First-principles data

We ran r2SCAN+rVV10 on a free-standing (100) slab of polar orthorhombic (Pca21) HfO2 with 6 cation layers (polar axis c, 1×2 cell, bare, doped with 1 Y for Hf and 1 interstitial H per 51 Å² cell, dopants in the middle layers) (remark: not checked against measurements; the doped film is only metastable) and found that its E_sol relative to bixbyite Y2O3 and H2O (taken up) and monoclinic HfO2 (given off) is 0.218 eV per Y and its magnitude of the dopant-induced change in the vacuum potential step across the slab is 0.24 eV.